Computed values

crystal & space group & theory & CIELAB lightness L* & CIELAB red-green coordinate a* & color parameter b* & chroma C* \\
\hline
Ca₂Ir₅SnSi₂ & P4/mbm, #127 & r2SCAN & 81 & -3 & 12 & 13 \\
InGaBi & P2₁/m, #11 & r2SCAN+rVV10 & 91 & 0.00 & -2 & 2 \\
Mg2Cu3Si & P63/mmc & r2SCAN & 83 & -4 & -2 & 5 \\
In3SnSe4 & I4/mmm & r2SCAN+rVV10 & 64 & 2 & -15 & 15 \\
Ti₂NiC & Cmcm, #63 & r2SCAN & 77 & 0.00 & 2 & 2 \\
Sc₂IrPdAl₄ & Amm2, #38 & r2SCAN & 77 & 1 & 7 & 7 \\
Ni₂RuPdAl₄ & R-3m, #166 & r2SCAN & 76 & 5 & 14 & 14 \\
Pt₆Zn₅Al & Immm, #71 & r2SCAN & 79 & 1 & 5 & 5 \\
Mg₂NbIr₅B₂ & P4/mbm, #127 & r2SCAN & 75 & 2 & 1 & 2 \\
MgRu₂B₂ & P4/mbm, #127 & r2SCAN & 77 & -2 & 12 & 12 \\
Ta₄Mo₃ & I4/mmm, #139 & r2SCAN & 79 & 0.00 & 2 & 2 \\
La2RhAu3 & Pmm2 & r2SCAN & 76 & -1 & 3 & 3 \\
MgTa6C3S6 & C2/m & r2SCAN & 60 & 0.00 & -11 & 11 \\
Er₃NiSi₃ & C2/m, #12 & r2SCAN & 72 & -2 & 1 & 2 \\
Cu₃Ag & Pmmm, #47 & r2SCAN & 86 & 2 & 9 & 9 \\
Cu₂ZrIn & P6₃/mmc, #194 & r2SCAN & 78 & 1 & 6 & 6 \\
LaZn2Al2 & P4/nmm & r2SCAN & 81 & 1 & 0.00 & 1 \\
LaPd₄Pt₂ & I4/mmm, #139 & r2SCAN & 78 & 1 & 1 & 2 \\
ScHf2Ni4Ge2Si2 & Immm & r2SCAN & 75 & 1 & -1 & 1 \\
MgTaMn4 & F-43m & r2SCAN & 83 & 0.00 & 5 & 5 \\
Pd2Bi & Cmc21 & r2SCAN & 81 & 1 & 5 & 5 \\
LaMg₁₁ & I4₁/amd, #141 & r2SCAN & 89 & 3 & -2 & 3 \\
TbMgSn & I4/mmm, #139 & r2SCAN & 73 & -1 & 2 & 2 \\
YPd₃Ag₂ & Cmmm, #65 & r2SCAN & 74 & 2 & 0.00 & 2 \\
PuS₂ (plutonium disulfide) & P4/nmm, #129 & r2SCAN & 68 & 3 & 16 & 16 \\
Fe2C & P-31m & r2SCAN & 76 & 3 & 1 & 3 \\
Y₅RuRh₂ & Pbam, #55 & r2SCAN & 78 & 0.00 & -1 & 1 \\
CaNi₄B₄ & P4₂/n, #86 & r2SCAN & 75 & 1 & 1 & 2 \\
Ti₃Rh₅ & Cmmm, #65 & r2SCAN & 80 & 1 & -3 & 3 \\
BaRh₂As₂ & C2/c, #15 & r2SCAN & 73 & 1 & 5 & 5 \\
Y3Au2In4 & C2/m & r2SCAN & 77 & 1 & 2 & 2 \\
Ag2ZnGa3 & C2/m & r2SCAN & 93 & -1 & 1 & 1 \\